Calculated properties

Sn4S6SeTe in Cm, neutral S vacancy (site 4 of 4), 24-atom cell, from the pure elements by r2SCAN => defect formation energy 1.63 eV
Cs2PtH4 in P42/mnm, (100) surface, 9.1 Å film by r2SCAN => calculated band gap 3.31 eV